Calculated properties

Crystal, Symmetry, System, Theory, Remark, Result
Ge, -, "Nb_Ge, total magnetic moment 1 μB for q = 0 and 2 μB for q = -1", r2SCAN meta-GGA, one charge would lose its carrier to a band; such energies were too low in their lab check, "vertical optical emission energy, conduction band to defect, charge 0 before capture 0.43 eV"
gas-phase reaction GaMe2(iBu) → GaHMe2 + Me2C=CH2, -, -, PBE0-D3(BJ), not checked against measurements, enthalpy of reaction at 298 K 102.0 kJ mol⁻¹; entropy of reaction at 298 K and 1 bar 155 J/(mol K)
"Cl-segregated Mo(110)/3C-SiC(111) coincidence interface, Si-terminated", -, "preferred interstitial site, one solute in every 0.84 nm², 6:5 surface cells coincident, 19.5° twist, SiC lattice strained by 2.3% and 0.2%", r2SCAN meta-GGA, "not checked against measurements; an idealized interface, with no sites tried inside the SiC", "dopant or impurity segregation energy, bulk Mo substitutional site as zero (negative if trapped) -1.75 eV"
TaN, P-6m2, "free-standing 0.72 nm thick (0001) film, 5 atomic layers, both faces Ta-terminated, with 6.7 N atoms/nm² adsorbed in an ordered layer on the top face, 300 K, current along [11-20]", RPBE on rescaled r²SCAN geometries, not checked against measurements, ballistic conductance per unit width for a Fermi level shift of -0.2 eV 7.76 G₀/nm; ballistic conductance per unit width for a Fermi level shift of -0.1 eV 7.67 G₀/nm; ballistic conductance per unit width for a Fermi level shift of +0.1 eV 6.65 G₀/nm; ballistic conductance per unit width for a Fermi level shift of +0.2 eV 6.45 G₀/nm
alpha-quartz SiO2, P3221, "interstitial B, charge +1, C1 symmetry", RPBE at r²SCAN's lattice, the structure may be metastable in r2SCAN, ⟨d(B–O)⟩ over 2 O neighbors of the defect B 1.319 Å
"amorphous mixed oxide of indium, gallium and zinc in the atomic proportions 2:1:1", -, "O atom (bonded to 1 In, 1 Ga and 2 Zn; 3.34 Å from the defect) at an O vacancy holding one H (charge +1; as H on metal; the missing O was bonded to 3 In and 1 Zn; nearest metals Zn at 1.9 Å, In at 2.2 Å, In at 2.4 Å, In at 2.6 Å and In at 3.5 Å)", LAK on r²SCAN geometries, such values missed their lab check; a learned potential made the glass, NQCC C_Q for ¹⁷O 2.25 MHz
Cl atom elimination from LaCl2 upon gas-phase electron capture to leave the LaCl⁻ anion, -, -, CCSD(T)//ωB97X-D3(BJ), not checked against measurements, "Eth (thermochemical, 0 K) 4.04 eV"
amorphous Ta2O5 with 4.7 OH per nm², -, "(ethylcyclopentadienyl)(pyrrolyl)ruthenium adsorbed, 1.27 nm² cell", transition-state theory on ωB97M-V//r²SCAN+rVV10, not checked against measurements; one patch of a glass that a learned potential made; the slab has a lower form, "Arrhenius parameter Ea of molecular desorption at 250 °C 1.97 eV; log10[k_des,mol (s⁻¹)] at 150 °C -4.7; log10[k_des,mol (s⁻¹)] at 250 °C -0.2; log10[k_des,mol (s⁻¹)] at 350 °C 2.8; log10[k_des,mol (s⁻¹)] at 450 °C 5.0"
monoclinic HfO2, P21/c, "Al on Hf's site next to F on O's site, charge +1, spin 1/2, on the O site with 3 Hf at a mean 2.08 Å, about C1 symmetry, nucleus: Hf with 7 O at 2.04 to 2.21 Å, 2.21 Å from the atom with the most spin", PBEsol on HSE06 geometries, "a lower, rearranged state exists; the isotropic part lacks core polarization", ¹⁷⁷Hf isotropic hyperfine parameter a_iso -11.9 MHz; ¹⁷⁷Hf anisotropic hyperfine parameter b (A∥ = a + 2b) 0.55 MHz
hydrogenated a-Si containing 10 atomic percent hydrogen (represented by H12Si108), -, "reaction Si-Si + H2O → Si-OH + H-Si of one molecule with one Si-Si bond, min. found across such bonds", r²SCAN+rVV10, this method missed its lab check on reaction energies; a learned potential made the glass; some cells of the glass have a lower form; includes a settling of the glass itself, overall reaction energy from the free gas molecule and guest-free glass to the product (negative if downhill) -2.00 eV
NH2OH binding to [Mo(H2O)6]³⁺ in water (giving [Mo(NH2OH)(H2O)5]³⁺ + H2O), -, "ligand, in any protonation state: hydroxylamine", r²SCAN-D4/SMD//B3LYP-D4 with no outer waters, the same calculation in ωB97M-V/SMD missed its lab check; the method's mean absolute error on like measurements is 8.8 log units, log stability constant (log₁₀ K) at 25 °C 7.7
"one Ir atom on free-standing monolayer 1H-MoSe2 with two Se vacancies, one in each face and as close as they can be", -, where it lands, r²SCAN+rVV10, this method missed its lab check, vertical distance from the sheet midplane 1.70 Å